First-principles data

| Formula | Symmetry | Method | Remark | Formation energy per atom [eV/atom] | experimental value |
|---|---|---|---|---|---|
| PbSnSe2Te | R3m | r2SCAN+rVV10 | - | -0.38 | - |
| δ′-NbN | P63/mmc, No. 194 | optB88-vdW | doubtful: it includes the strain energy of another functional's geometry | -1.34 | NbN (phase not stated): formation enthalpy = -56.2 kcal/mol (298 K) |